Calculated properties

Task: estimate the r²SCAN-D4/SMD//B3LYP-D4 result for the reaction of the HF2⁻ anion with Ti(OH)3–OTi(OH)3 (model compound for TiO2) that cleaves the Ti–O linkage in water (plus 2 explicit H2O, etchant conc. 1 M, route beginning with attachment of the incoming group to the metal) (remark: this method missed its lab check; includes the metal's uptake of water; the metal may hold too few waters; forms with a further bridge, which can be much lower, were left out).
Answer: relative Gibbs energy of the post-reaction complex (25 °C, separated reactants as zero) -30.9 kJ mol⁻¹